K6U2Mo4O21 in P-1 by r²SCAN → Vzz at the U nucleus 82.4 ×10²¹ V/m², electric field gradient asymmetry η at the uranium nucleus 0.37
SnNiCe in Pnma, orthorhombic by r²SCAN → Vzz at the Ni nucleus 2.53 ×10²¹ V/m², electric field gradient asymmetry η at the nickel nucleus 0.75, Ni quadrupolar coupling constant CQ (absolute value) 9.91 MHz, maximum nickel nuclear quadrupole resonance (NQR) frequency 5.39 MHz, Vzz at the Sn nucleus 5.13 ×10²¹ V/m², electric field gradient asymmetry η at the tin nucleus 0.71